Computed values

MgLaPd2 in R-3m was studied in r2SCAN+SOC, where its ΔE_f equals -0.8 eV atom⁻¹. tetragonal Ba2SrLa3Ca6 in I4mm was studied in hybrid DFT (HSE06), where its atomic volume equals 47 Å3/atom. cubic Li2CdSn in F-43m was studied in DFT (r2SCAN), where its calculated band gap equals 0.0 eV. Within r2SCAN+D3(BJ), trigonal W3MoS3Se5 in P3m1 is found to have an atomic volume of 20 Å3/atom. Within PET-OMAD-S (machine-learned potential), tetragonal Sc3ZrSn2 in P-4m2 is found to have a ΔE_f of -0.6 eV atom⁻¹. Within DFT (PBEsol), tetragonal Tl2CuSbS4 in I-42m (remark: without LO-TO splitting) is found to have a highest-frequency Γ mode without LO–TO splitting of 314 cm^-1. Within optB86b-vdW, Y3SbTe2 in P-3m1 (on the lattice of In3SbTe2) is found to have a density of states within about 0.2 eV of the Fermi energy of 0.511 states/eV per atom. monoclinic Mg2Si2P3Bi in C2 was studied in DFT (r2SCAN) (remark: doubtful), where its static dielectric constant κ equals 12.